Calculated properties

1. TaC (tantalum monocarbide) (Fm$\bar{3}$m), bound N–vacancy pair, with the vacancy on the Ta site,, 5-fold Ta-coordinated N, matrix C moved away from the lattice positions: r²SCAN+rVV10 on rescaled r²SCAN geometries (remark: not checked against measurements) interstitial N–vacancy binding energy without zero-point correction (positive = attractive) 2.79 eV, E$_b$(N–vacancy) for interstitial N (positive = bound, incl. r²SCAN ZPE) 2.84 eV
2. Ru$_2$Al$_3$ (I4/mmm), bound N–vacancy pair, with the vacancy on the Al site,, energetically most favorable Al site, N adjacent to 1 Al and 4 Ru: r2SCAN meta-GGA (remark: not checked against measurements) interstitial N–vacancy binding energy without zero-point correction (positive = attractive) 0.69 eV, ZPE-corrected binding energy of interstitial nitrogen to the vacancy (positive for attraction) 0.71 eV